Simulation summary

tungsten vacancy in amorphous W64B20N16, mean over sites by RPBE on r²SCAN geometries (remark: not checked against measurements; a learned potential made the glass; sites were chosen for an easy hop of the host's atom) → barrier for a neighbouring W atom to hop in 0.75 eV